Computed values

Compound & System & Theory & Remark & H dissociation energy to an interstitial site 5.7 Å into a-Si3N4, midgap EF of Al0.25Ga0.75N (positive if bound) [eV] \\
\hline
an N dangling bond (backed by two Si) with added H near the interface of Si3N4 on the polar faces of Al0.25Ga0.75N & 2.8 Å into the amorphous Si3N4 from interface 1, the metal face, (0001), of Al0.25Ga0.75N against Si3N4 & r2SCAN & one site in one model; a lower structure may be missing; not checked against measurements & 1.87 \\